compound, case, functional, smallest angle between Mo–Cl and Mo–O bonds at the same Mo atom [degrees], maximum Cl-Mo-O angle [degrees], O–Mo–O interatomic angle [degrees]
gaseous MoO2EtCl⁺, "doublet, cation of: chloro(ethyl)dioxomolybdenum", ωB97X-D3(BJ), 112, 113, 107